DFT results

substrate-free Hf₀.₅Zr₀.₅O₂ film 8 cation layers thick, cut parallel to the (112) plane of the tetragonal P42/nmc crystal, indexed on a 3.6 × 3.6 × 5.2 Å cell, Hf and Zr in alternate planes, with 1 × (O replaced by 2 F) on each face per 37 Å² cell by HSE06 on r2SCAN+rVV10 geometries (remark: this method missed its lab check; it may have no barrier to the lower form; only metastable; the k-mesh can miss a band edge) => depth of the bulk valence band maximum below the higher of the two surface vacuum levels 9.91 eV, IP (bulk VBM, lower-vacuum-level side) 9.66 eV